Calculated properties

| compound | symmetry | case | method | remark | result |
|---|---|---|---|---|---|
| GaN (gallium nitride) | P6₃mc | substitutional Co on the Ga site at a mixed-type threading dislocation with b = a + c, b = (1/3)⟨11-23⟩, u = [0001], gliding on (1-100), lowest-energy core of those found, linear defect density 1/(10.4 Å) | HSE06 on r2SCAN geometries | not checked against measurements | most stable charge state (at the core, Fermi level at mid-gap) 0.00 e; most stable charge state (in the bulk, Fermi level at mid-gap) -1 e; transition level above the bulk valence band (0/-1, at the core) 1.80 eV; transition level above the bulk valence band (+1/0, in the bulk) 0.08 eV; transition level above the bulk valence band (0/-1, in the bulk) 1.48 eV |
| ZnO | P63mc | O vacancy at the threading edge (a-type) dislocation, Burgers vector 1/3⟨11-20⟩, line along [0001], glide plane (1-100), core structure: 8 ring, one defect per 10.4 Å of line | HSE06 on r2SCAN geometries | not checked against measurements | most stable charge state (at the core, Fermi level at mid-gap) 2 e; most stable charge state (in the bulk, Fermi level at mid-gap) 2 e; transition level above the bulk valence band (+2/0, at the core) 1.94 eV; transition level above the bulk valence band (+2/0, in the bulk) 1.62 eV |
| added La atom in a-ZrSiO₄ | - | EF = Eg/2 above the VBM | r2SCAN+rVV10 on r2SCAN geometries | not checked against measurements; a learned potential made the glass | most stable charge state 3 e |
| AlN | P63mc | Ti on Al's site at the threading mixed (a+c) dislocation, Burgers vector 1/3⟨11-23⟩, line along [0001], glide plane (1-100), lowest core structure found, one defect per 10.0 Å of line | HSE06 on r2SCAN geometries | not checked against measurements | most stable charge state (at the core, Fermi level at mid-gap) 1 e; most stable charge state (in the bulk, Fermi level at mid-gap) 1 e; transition level above the bulk valence band (+1/0, at the core) 3.14 eV; transition level above the bulk valence band (0/-1, at the core) 3.55 eV; transition level above the bulk valence band (-1/-2, at the core) 4.05 eV; transition level above the bulk valence band (+1/0, in the bulk) 3.54 eV |